First-principles data

## tetragonal MgZnO2 (P-4m2), uniaxial strain ε = +1% along [001]
PBEsol on HSE06 bands with spin–orbit coupling results
electron mobility at 300 K (mean over directions): 217.6 cm²/(V s)
electron mobility at 300 K (along the stress): 216.1 cm²/(V s)
electron mobility at 300 K (across the stress, on average): 218.3 cm²/(V s)